Simulation summary

We ran GGA-PBEsol on Fe substituting for Rh in HfZrMoRh in F-43m (1 in 8) and found that its D(E) averaged from about 0.4 eV below to about 0.4 eV above EF is 0.868 states/eV per atom, its spin polarization near EF is -6.83 %, its net spin magnetisation per cell is 1.253 μ_B and its largest on-site spin moment is 0.761 μ_B.
We ran HISS+SOC on the (001) surface of ZrO2 in C2/m (13.0 Å film) and found that its E_vac − E_CBM is 3.25 eV. Measurements on ZrO2 (phase not stated) find an electron affinity of 2.5 eV.
When S substituting for O in LiFeC2O6 in R-3 (1 in 24) is calculated with SOGGA (remark: not the ground state), the calculated HOMO-LUMO energy gap ΔEHL is 0.061 eV.
We ran rev-vdW-DF2 on AlB2-type HfB2 and found that its D(E) averaged from about 0.4 eV below to about 0.4 eV above EF is 0.097 states/eV per atom.
We ran HSE on a MgZn6Ga2(010) slab in Immm, orthorhombic (film 11.1 angstroms in thickness) and found that its workfunction is 4.19 eV.
We ran rev-vdW-DF2 on Bi4STe5 in Cm and found that its heat of formation is -0.25 eV/atom.
We ran GGA-PBEsol on a (001) slab of CrAl12 (around 8 Å in thickness) (remark: doubtful) and found that its D(E) averaged from about 0.2 eV below to about 0.2 eV above EF is 0.436 states/eV per atom.
When MoW2O8 in Amm2 is calculated with MGGAC, the D(E) averaged from about 0.4 eV below to about 0.4 eV above EF is 0.272 states/eV per atom.
When MgGa2SnN4 in Pm is calculated with r²SCAN, the unit-cell edge length a is 5.346 Å, the cell parameter along the b axis is 3.295 Å and the cell parameter along the c axis is 5.731 Å.
When a neutral Te interstitial in CsAlTe3 in P21/c (40-atom cell, from the pure elements) is calculated with GGA-PBEsol, the E_f is 0.49 eV.
We ran HISS on a neutral vacant Ru site (VRu) in Nb3Ru in P4/mmm, tetragonal (32-atom supercell) and found that its D(E) averaged from about 0.4 eV below to about 0.4 eV above EF is 0.537 states/eV per atom.
We ran SevenNet-0 (machine-learned potential) on an YBO2Se(100) slab in Cmc21, orthorhombic (film 11.2 angstroms in thickness) and found that its E_surf is 0.34 J m-2.
When neutral antisite Te on the Cd sublattice (TeCd) (next to 1 Se and 3 Te) in Mg2Cd2Se3Te in R3m, rhombohedral (32 atoms per supercell, pure elements as reference) is calculated with r²SCAN, the E_f is 2.62 eV.
We ran r²SCAN on a neutral Si-on-Mn antisite (next to 9 Mn and 3 Si) in Mn5Si in P-62m (36-atom cell) (remark: doubtful: the cells may be in different spin or electronic states, so their differences needn't come from the stated change) and found that its D(E) averaged from about 0.4 eV below to about 0.4 eV above EF is 0.897 states/eV per atom and its net spin magnetisation per cell is 18.01 μ_B.
When Fe3ZnAl4 in P4/mmm, tetragonal is calculated with PBEsol+DMFT, the largest long-lived d-shell local moment in the paramagnetic state is 0.966 μ_B and the largest instantaneous d-shell magnetic moment is 1.884 μ_B.
We ran r2SCAN+D3(BJ) on a sheet of HfSnPtSe6 in Cm (1 layer) and found that its cleavage energy Ecl is 0.35 J m-2.
We ran r²SCAN on Y3RhIn2Al3 in P-62m, hexagonal (remark: doubtful) and found that its D(E) averaged from about 0.2 eV below to about 0.2 eV above EF is 0.361 states/eV per atom.
We ran GGA-PBEsol on HfCu2 in P6/mmm, hexagonal and found that its average volume per atom is 14.5 Å3/atom.
We ran vdW-DF2 on a LaTaO4(101) slab in I41/a, tetragonal (film 9.7 angstroms in thickness) and found that its calculated energy band gap is 3.73 eV.
We ran HSEsol on Hf replacing Zr (HfZr) (site 3 of 3) in Zr3TaWC5 in R3m, rhombohedral (1 of 12 replaced) and found that its D(E) averaged from about 0.4 eV below to about 0.4 eV above EF is 0.170 states/eV per atom.
When a Zr2AuC(100) slab in Cmcm, orthorhombic (film 6.5 angstroms in thickness) is calculated with AM05, the D(E) averaged from about 0.2 eV below to about 0.2 eV above EF is 0.616 states/eV per atom.
We ran SevenNet-0 (machine-learned potential) on Mg3PdAu5Zn3 in Imm2, orthorhombic (remark: doubtful: it relaxed to a cell whose proportions differ from the given one's by over 8%) and found that its average volume per atom is 16.8 Å3/atom.
We ran r2SCAN+D3(BJ)-ATM on a neutral vacant Y site (VY) (14-fold site) in YO in R-3m, rhombohedral (supercell size: 28 atoms, chemical potential limit: Y-rich) and found that its E_f is 3.03 eV.
When C substituting for N (site 2 of 5) in CsSrN9 in C2/c (1 in 36) is calculated with HISS, the calculated HOMO-LUMO energy gap ΔEHL is 2.947 eV, the net spin magnetisation per cell is 1 μ_B and the largest on-site spin moment is 0.314 μ_B.